Calculated properties

SiCl4 on GaN(10-10) (F on every top Ga, H on every top N, one each), coverage 1.01 per nm², reacted: split into SiFCl3 (with F from the surface, unbound) and Cl (on Ga), 1 Si-Cl bond opened
functional: rev-vdW-DF2//r2SCAN+rVV10
remark: not checked against measurements; other products may be lower
adsorption energy with surface reaction, referenced to the gas-phase molecule (exothermic negative): -1.23 eV